Calculated properties

RPBE run on H transport along the (20-21)/[1-210] symmetric tilt grain boundary in hexagonal close-packed Ru (remark: the same calculation in r2SCAN missed its lab check) finished: segregation energy referenced to the solute's lowest-energy site in bulk Ru (negative values favor segregation) = -0.23 eV